crystal & space group & case & measured & method & remark & ionization energy [eV] \\
\hline
GeO$_{4}$Ti(010) surface & Cmmm, #65 & film thickness 12.9 Å & - & HSE06 & - & 8.9 \\
GeSi2N4 & P21/m & (010) surface, 4.4 Å film & - & PBE & - & 5.8 \\
AlN & F-43m & (110) surface, 12.4 Å film & AlN (P63mc): ionisation energy 9.5 eV (air-exposed epitaxial film, unchanged after sputter and anneal, synchrotron ARUPS) & PBEsol & - & 5.7 \\
KO$_{3}$Sb(11-20) surface & R-3, #148 & film thickness 10.8 Å & - & PBE & - & 6.4 \\
Al2PAs & R3m & (11-20) surface, 13.8 Å film & - & PBE+D3 & - & 5.4 \\
HfO$_{2}$ (hafnium oxide) & Pca2$_{1}$, #29 & (100) face, film thickness 7.9 Å & - & PBE0@PBE & - & 8.7 \\
AlIn$_{4}$P$_{3}$Sb$_{2}$(11-20) surface & R3m, #160 & film thickness 8.6 Å & - & r²SCAN & - & 5.2 \\
P & - & Sb on a lattice site in a sheet, 1 out of 32 & - & PBEsol & doubtful & 6.1 \\